[a learned potential, in random cells that it relaxed and DFT didn't] BiGeLa (space group Cmcm), pair: Bi Ge: ordering energy by a learned potential, in cells that it relaxed and DFT didn't = 80 meV per atom
[a learned potential, in random cells that it relaxed and DFT didn't] TiNiIr2 (space group P4/mmm), pair: Ir Ni: ordering energy by a learned potential, in cells that it relaxed and DFT didn't = 13 meV per atom
[a learned potential, in random cells that it relaxed and DFT didn't] Ga2GeS (space group I-42d), pair: Ge S: ordering energy by a learned potential, in cells that it relaxed and DFT didn't = 80 meV per atom